An O atom (neighbours Zn at 1.97 Å (which has 3 O), In at 2.24 Å (5 O), In at 2.28 Å (6 O), In at 2.31 Å (5 O); 2.75 Å from the defect) at an O vacancy holding one H (charge +1; as H on metal; the missing O was bonded to 2 In and 1 Zn; nearest metals Zn at 1.9 Å, In at 1.9 Å, In at 2.1 Å, Zn at 3.4 Å and Zn at 3.5 Å) in a-In-Zn-O (cation ratio In:Zn = 1:1) was studied in r2SCAN ΔSCF (remark: not checked against measurements; a learned potential made the glass; without the cell's charged background, about 0.2 eV higher per unit of positive charge), where its core-level O 1s binding-energy shift (relative to its element's mean in the defect-free film) equals 0.18 eV.
the reaction Ru(PF3)* → Ru* + PF3* on Ru(0001) precovered with 5.9 P per nm² (1.02 nm² cell) was studied in harmonic transition-state theory on optB88-vdW//rev-vdW-DF2 (remark: the same calculation in rev-vdW-DF2 missed its lab check on clean surfaces' barriers; the surface itself rearranges; the barrier may be too low, as DFT didn't follow the whole path), where its log10 of the forward rate constant in s⁻¹ (200 °C) equals -0.4, its log10 of the forward rate constant in s⁻¹ (300 °C) equals 2.1 and its log10 of the forward rate constant in s⁻¹ (400 °C) equals 3.9.
Within optB88-vdW//rev-vdW-DF2, the elementary step cyclo[CH(O)CHCH2CH2CHCH]* + O* -> cyclo[CH(O)CHCH2CHCHCH]* + OH* on the Rh(211) surface (remark: the same calculation in rev-vdW-DF2 missed its lab check) is found to have an activation barrier from the separately adsorbed reactants of 1.01 eV.
SiHBr(ads) → SiBr(ads) + H(ads) on Si-terminated tetragonal MoSi2(112) was studied in r2SCAN+rVV10//rev-vdW-DF2 (remark: the same calculation in rev-vdW-DF2 missed its lab check; the barrier may be too low, as DFT didn't follow the whole path), where its activation barrier from the adsorbed reactant equals 0.68 eV.
Within r2SCAN+rVV10, BuSH adsorbed on Si0.5Ge0.5(100)-(2×1), with one H on each dimer atom (molecularly adsorbed at 0.82 per nm²) (remark: one random arrangement of the alloy) is found to have a deformation energy of the surface of 0.01 eV, a deformation energy of the adsorbate of 0.01 eV, an interaction energy of the deformed adsorbate and surface of -0.42 eV and a nonlocal dispersion term of the adsorption energy of -0.27 eV.
a Si vacancy near the heterointerface of Si0.75Ge0.25 coherently grown on Si(001) (4.8 Å inside the Si0.75Ge0.25 layer from interface no. 1, 4-fold Si coordination) was studied in HISS (remark: one site in one model; a nearby site is lower; a lower state of another sort isn't counted; includes a wider rearrangement of the stack; the same calculation in HSE06 missed its lab check), where its effective correlation energy U (charge -1) equals 0.30 eV.
an extra Li atom in OSG (SiCOH) with a methyl group on every Si (charge q = +1, E_F − E_VBM = E_g/2, mean of the per-cell minimum-energy sites) was studied in r²SCAN (remark: not checked against measurements; the glass is a bond-switching model), where its solution energy (against bulk Li) equals -1.27 eV and its solution energy (against a free Li atom) equals -2.85 eV.
Within ωB97X-D3(BJ), the bimolecular gas-phase exchange Nb(CH3O)5 + Al(CH3)3 → Nb(CH3O)4(CH3) + Al(CH3O)(CH3)2 is found to have a Nb-C distance (new bond in the first product) of 2.18 Å, a Nb-C Mayer bond order (new bond in the first product) of 1.06, a Hirshfeld charge on the Nb in the first product of 0.94 e, a Al-O distance (new bond in the second product) of 1.70 Å, a Al-O Mayer bond order (new bond in the second product) of 1.14 and a Hirshfeld charge on the Al in the second product of 0.62 e.
Within r2SCAN + Landauer transport, C at the asymmetric 33.6° grain boundary (-2 -13 5)/(-3 -3 2) (Σ33) in bcc Mo (lowest-energy structure located, 5.73 solutes per nm²) (remark: this method missed its lab check on pure metals' clean boundaries; a lower structure may exist) is found to have a specific resistance added to the clean boundary's of 0.219 fΩ m², a specific resistance of 1.06 fΩ m², a mean electron reflection probability (incident from the (-2 -13 5) grain) of 56.5 %, a mean electron reflection probability (incident from the (-3 -3 2) grain) of 55.9 % and a Landauer conductance per area of 0.5317 ×10¹⁵ S/m².
near-interfacial H_i defect in an a-HfO2/a-In3GaZn2O8 stack (distance to interface 2 = 2.9 Å, in a-HfO2, CN(O) = 1 at q = +1, CN(Hf) = 2 and CN(Zn) = 1 at q = -1) was studied in HSE06 (remark: one site in one model; shallow levels aren't counted), where its stable charge across the gap of amorphous In3GaZn2O8 equals 1 e.
the transition state in the aqueous oxidation of the Si-B bond of Si(OH)3-BH3⁻ (a cluster model of boron-doped silicon) by H2O2 (3 further explicit waters, etchant at 1 mol/L, one-step oxidation; at this point: Si-O forms, B-O forms, Si-B breaks, O-O breaks and H transfer) was studied in B3LYP-D4/C-PCM, where its Si-B distance (bond to the leaving group) equals 2.093 Å, its magnitude of the imaginary frequency equals 588 cm-1, its Si-O distance (forming bond) equals 2.095 Å and its angle between the forming bond and the bond to the leaving group equals 73 degrees.
Within ωB97M-V//ωB97X-D3(BJ), gaseous Al(tBu)2 (name: bis(tert-butyl)aluminium) is found to have a Al 3p share of the orbital emptied by vertical ionization of 46 %, a Al 3s share of the orbital emptied by vertical ionization of 21 %, a C 2p share of the orbital emptied by vertical ionization of 20 %, a H 1s share of the orbital emptied by vertical ionization of 4 %, a share of the orbital emptied by vertical ionization that lies outside the free atoms' occupied shells of 5 % and a root-mean-square radius of the orbital emptied by vertical ionization of 2.0 Å.